Computed values

With r²SCAN+rVV10, we obtain for At2Cl (C2, #5) an At 6p electron count per atom (filled states) of 4.8, a VBM-referenced center of mass of the occupied At 6p partial DOS of -1.68 eV, a Cl 3p electron count per atom (filled states) of 5.3 and a VBM-referenced center of mass of the occupied Cl 3p partial DOS of -3.00 eV.